Simulation summary

According to r2SCAN+rVV10, an As_{Mg} center in MgZnSe₂ (P4̄m2) (alloy with an ordered atomic arrangement) has a Bader charge of the As atom in charge state +2 of 0.66 e, a Bader charge of the As atom in charge state +1 of 0.66 e, a Bader charge of the As atom in charge state 0 of 0.41 e and a Bader charge of the As atom in charge state -1 of -0.02 e.